Simulation summary

Calculations on In<sub>2</sub>O<sub>3</sub> (cubic, Ia-3) with 6.25% P occupancy of the In sublattice (1.9×10²¹ cm⁻³) (periodically repeated neutral dopants, site with 6 O neighbors and point symmetry 2, r2SCAN lattice constants of the pristine host, no SOC) with LAK on r2SCAN geometries (remark: not checked against measurements; the host is distorted throughout the cell; the Fermi level is uncertain) yield a Fermi level above the conduction band edge of 2.162 eV.
With DFT-r2SCAN, we obtain for wurtzite CdSe (P6₃mc) containing 1.1×10²¹ cm⁻³ of Al on the Cd site (6.25% substitution) (ordered neutral dopants, r2SCAN+rVV10 lattice parameters of the pristine host, spin-orbit coupling neglected) (remark: not checked against measurements; the Fermi level is uncertain) a Fermi level above the conduction band edge of 1.476 eV.
With HSE06 on r2SCAN geometries, we obtain for cubic SrTiO3 (Pm-3m) with F on 2.08% of the O sites (1.0×10²¹ cm⁻³) (periodic array of neutral dopants, at the undoped r2SCAN lattice, no spin-orbit coupling) (remark: not checked against measurements; forms that distort the whole host were lower) a Fermi level above the conduction band edge of 0.174 eV.
Calculations on AlP (F-43m) with Sn on 1.56% of the Al sites (3.8×10²⁰ cm⁻³) (periodic array of neutral dopants, at the undoped r2SCAN lattice, no spin-orbit coupling) with HSE06 on r2SCAN geometries (remark: not checked against measurements) yield a Fermi level above the conduction band edge of 0.237 eV.
Calculations on substitutionally Cl-doped w-CdSe (P6₃mc), Cl_Se at 2.78% site fraction of the Se sublattice, 4.9×10²⁰ cm⁻³ (ordered neutral dopants, r2SCAN+rVV10 lattice parameters of the pristine host, spin-orbit coupling neglected) with TASK on r2SCAN geometries (remark: not checked against measurements) yield a Fermi level above the conduction band edge (undoped host with as many electrons in rigid bands) of 0.955 eV and a density of states at the Fermi level (undoped host with as many electrons in rigid bands) of 1.1e+21 per eV per cm³.
With TASK on r2SCAN geometries, we obtain for InGaZnO4 (R3m) with P on 11.1% of the Ga sites (1.4×10²¹ cm⁻³) (crystal with Ga and Zn in separate layers, periodic array of neutral dopants, at the undoped r2SCAN lattice, site symmetry m, no spin-orbit coupling) (remark: not checked against measurements; another form is close in energy, and other methods may prefer it) a Fermi level above the conduction band edge (undoped host with as many electrons in rigid bands) of 1.793 eV and a density of states at the Fermi level (undoped host with as many electrons in rigid bands) of 3.1e+21 per eV per cm³.
With LAK on r2SCAN geometries, we obtain for Te-doped GaP (F-43m, 7.7×10²⁰ cm⁻³, 3.12% of P sites substituted) (neutral dopants arranged periodically, fixed undoped r2SCAN cell, without spin-orbit interaction) (remark: not checked against measurements; the sampled k-points may miss some valleys) a Fermi level above the conduction band edge of 0.213 eV.
Calculations on α-Ga<sub>2</sub>O<sub>3</sub> (R-3c) doped with F on 2.08% of the O sites (1.3×10²¹ cm⁻³) (neutral dopants arranged periodically, fixed undoped r2SCAN cell, without spin-orbit interaction) with TASK on r2SCAN geometries (remark: not checked against measurements) yield a Fermi level above the conduction band edge (undoped host with as many electrons in rigid bands) of 1.208 eV and a density of states at the Fermi level (undoped host with as many electrons in rigid bands) of 2e+21 per eV per cm³.
With DFT-r2SCAN, we obtain for SnO2 (P42/mnm) with P on 2.08% of the Sn sites (5.7×10²⁰ cm⁻³) (periodic array of neutral dopants, at the undoped r2SCAN lattice, no spin-orbit coupling) (remark: not checked against measurements) a Fermi level above the conduction band edge of 0.908 eV.
With LAK on r2SCAN geometries, we obtain for MgZnO<sub>2</sub> (Pmc2₁) with Mo replacing 3.12% of the Zn atoms, a dopant density of 6.6×10²⁰ cm⁻³ (ordered alloy, periodic array of neutral dopants, at the undoped r2SCAN lattice, site symmetry 1, no spin-orbit coupling) (remark: not checked against measurements; another form is close in energy, and other methods may prefer it) a Fermi level above the conduction band edge (undoped host with as many electrons in jellium) of 0.741 eV.
Calculations on S-doped BP (F-43m, 6.7×10²⁰ cm⁻³, 1.56% of P sites substituted) (neutral dopants arranged periodically, fixed undoped r2SCAN cell, without spin-orbit interaction) with HSE06 on r2SCAN geometries (remark: not checked against measurements) yield a Fermi level above the conduction band edge (undoped host with as many electrons in rigid bands) of 0.200 eV and a density of states at the Fermi level (undoped host with as many electrons in rigid bands) of 5.2e+21 per eV per cm³.
Calculations on cubic SrTiO3 (Pm-3m) with Ta on 3.7% of the Ti sites (6.2×10²⁰ cm⁻³) (periodic array of neutral dopants, at the undoped r2SCAN lattice, no spin-orbit coupling) with DFT-r2SCAN (remark: not checked against measurements; forms that distort the whole host were lower) yield a Fermi level above the conduction band edge (undoped host with as many electrons in rigid bands) of 0.112 eV and a density of states at the Fermi level (undoped host with as many electrons in rigid bands) of 9.3e+21 per eV per cm³.
Calculations on InSb (F-43m) with Sn on 3.12% of the In sites (4.5×10²⁰ cm⁻³) (periodic array of neutral dopants, at the undoped r2SCAN+rVV10 lattice, no spin-orbit coupling) with DFT-r2SCAN (remark: not checked against measurements; the sampled k-points may miss some valleys) yield a Fermi level above the conduction band edge (undoped host with as many electrons in jellium) of 0.938 eV.
With TASK on r2SCAN geometries, we obtain for MgZnO<sub>2</sub> (Pmc2₁) with H replacing 1.56% of the O atoms, a dopant density of 6.6×10²⁰ cm⁻³ (ordered alloy, periodic array of neutral dopants, site beside 2 Mg and 2 Zn, at the undoped r2SCAN lattice, site symmetry m, no spin-orbit coupling) (remark: not checked against measurements; another form is close in energy, and other methods may prefer it) a Fermi level above the conduction band edge (undoped host with as many electrons in jellium) of 0.691 eV.
With HSE06 on r2SCAN geometries, we obtain for Sn-doped InSb (F-43m, 9.0×10²⁰ cm⁻³, 6.25% of In sites substituted) (ordered neutral dopants, r2SCAN+rVV10 lattice parameters of the pristine host, spin-orbit coupling neglected) (remark: not checked against measurements; the sampled k-points may miss some valleys) a Fermi level above the conduction band edge of 1.071 eV.
Calculations on cubic SrTiO<sub>3</sub> (Pm-3m) doped with Sb on 6.25% of the Ti sites (1.0×10²¹ cm⁻³) (neutral dopants arranged periodically, fixed undoped r2SCAN cell, without spin-orbit interaction) with LAK on r2SCAN geometries (remark: not checked against measurements; forms that distort the whole host were lower) yield a Fermi level above the conduction band edge (undoped host with as many electrons in rigid bands) of 0.147 eV and a density of states at the Fermi level (undoped host with as many electrons in rigid bands) of 1.3e+22 per eV per cm³.
With LAK on r2SCAN geometries, we obtain for InN:C (P63mc, [C] = 2.0×10²¹ cm⁻³, 6.25% of In sites) (neutral dopants in periodic images, cell of undoped host at r2SCAN, C<sub>s</sub>, no SOC) (remark: not checked against measurements; the host is distorted throughout the cell) a Fermi level above the conduction band edge (undoped host with as many electrons in rigid bands) of 2.016 eV and a density of states at the Fermi level (undoped host with as many electrons in rigid bands) of 2.9e+21 per eV per cm³.
With DFT-r2SCAN, we obtain for AlN:O (P63mc, [O] = 1.3×10²¹ cm⁻³, 2.78% of N sites) (neutral dopants arranged periodically, fixed undoped r2SCAN cell, without spin-orbit interaction) (remark: not checked against measurements) a Fermi level above the conduction band edge (undoped host with as many electrons in rigid bands) of 0.860 eV and a density of states at the Fermi level (undoped host with as many electrons in rigid bands) of 8.8e+21 per eV per cm³.
Calculations on Se-doped InSb (F-43m, 2.3×10²⁰ cm⁻³, 1.56% of Sb sites substituted) (ordered neutral dopants, r2SCAN+rVV10 lattice parameters of the pristine host, spin-orbit coupling neglected) with TASK on r2SCAN geometries (remark: not checked against measurements; the sampled k-points may miss some valleys) yield a Fermi level above the conduction band edge (undoped host with as many electrons in jellium) of 0.898 eV.
With DFT-r2SCAN, we obtain for cubic SrTiO3 (Pm-3m) with Sb on 12.5% of the Ti sites (2.1×10²¹ cm⁻³) (periodic array of neutral dopants, at the undoped r2SCAN lattice, no spin-orbit coupling) (remark: not checked against measurements; forms that distort the whole host were lower) a Fermi level above the conduction band edge (undoped host with as many electrons in rigid bands) of 0.220 eV and a density of states at the Fermi level (undoped host with as many electrons in rigid bands) of 1.6e+22 per eV per cm³.
With DFT-r2SCAN, we obtain for crystalline GaSb (F-43m) containing 6.25 Se_Sb impurities per hundred Sb sites (1.1×10²¹ cm⁻³) (ordered neutral dopants, r2SCAN+rVV10 lattice parameters of the pristine host, spin-orbit coupling neglected) (remark: not checked against measurements) a Fermi level above the conduction band edge (undoped host with as many electrons in rigid bands) of 0.659 eV and a density of states at the Fermi level (undoped host with as many electrons in rigid bands) of 6.5e+21 per eV per cm³.
With TASK on r2SCAN geometries, we obtain for crystalline AlAs (F-43m) containing 6.25 Te_As impurities per hundred As sites (1.4×10²¹ cm⁻³) (neutral dopants arranged periodically, fixed undoped r2SCAN cell, without spin-orbit interaction) (remark: not checked against measurements) a Fermi level above the conduction band edge of 0.506 eV.
With DFT-r2SCAN, we obtain for R3m InGaZnO<sub>4</sub> with Ta substituted for 4% of the Ga atoms (4.9×10²⁰ cm⁻³) (gallium and zinc occupying different crystal layers, neutral dopant superlattice, r2SCAN cell parameters of the undoped host, SOC excluded) (remark: not checked against measurements) a Fermi level above the conduction band edge of 1.116 eV.
With DFT-r2SCAN, we obtain for Te-doped AlAs (F-43m, 6.8×10²⁰ cm⁻³, 3.12% of As sites substituted) (neutral dopants arranged periodically, fixed undoped r2SCAN cell, without spin-orbit interaction) (remark: not checked against measurements) a Fermi level above the conduction band edge of 0.314 eV.
Calculations on InN (P63mc) with O on 1.39% of the N sites (4.5×10²⁰ cm⁻³) (periodic array of neutral dopants, at the undoped r2SCAN lattice, no spin-orbit coupling) with LAK on r2SCAN geometries (remark: not checked against measurements) yield a Fermi level above the conduction band edge (undoped host with as many electrons in jellium) of 1.181 eV.
With HSE06 on r2SCAN geometries, we obtain for orthorhombic Pmc2₁ MgZnO<sub>2</sub> with Nb at 1.3×10²¹ cm⁻³ on 6.25% of Zn sites (periodically doped ordered alloy, neutral impurities, r2SCAN cell parameters from before doping, excluding SOC) (remark: not checked against measurements) a Fermi level above the conduction band edge of 1.089 eV.
With TASK on r2SCAN geometries, we obtain for wurtzite CdS (P63mc) with Ga on 1.39% of the Cd sites (2.8×10²⁰ cm⁻³) (periodic array of neutral dopants, at the undoped r2SCAN+rVV10 lattice, no spin-orbit coupling) (remark: not checked against measurements) a Fermi level above the conduction band edge (undoped host with as many electrons in rigid bands) of 0.571 eV and a density of states at the Fermi level (undoped host with as many electrons in rigid bands) of 8.9e+20 per eV per cm³.
Calculations on In2O3 (Ia-3) with Nb on 1.56% of the In sites (4.8×10²⁰ cm⁻³) (periodic array of neutral dopants, site beside 6 O, at the undoped r2SCAN lattice, site symmetry 2, no spin-orbit coupling) with DFT-r2SCAN (remark: not checked against measurements) yield a Fermi level above the conduction band edge (undoped host with as many electrons in rigid bands) of 1.207 eV and a density of states at the Fermi level (undoped host with as many electrons in rigid bands) of 1.6e+21 per eV per cm³.
With HSE06 on r2SCAN geometries, we obtain for crystalline GaSb (F-43m) containing 6.25 Te_Sb impurities per hundred Sb sites (1.1×10²¹ cm⁻³) (ordered neutral dopants, r2SCAN+rVV10 lattice parameters of the pristine host, spin-orbit coupling neglected) (remark: not checked against measurements) a Fermi level above the conduction band edge (undoped host with as many electrons in rigid bands) of 0.633 eV and a density of states at the Fermi level (undoped host with as many electrons in rigid bands) of 6.3e+21 per eV per cm³.